Calculated properties

Q: What does r2SCAN+rVV10 give for CaBaGe in P4/nmm, #129?
A: The volume is 33.5 Å³ per atom.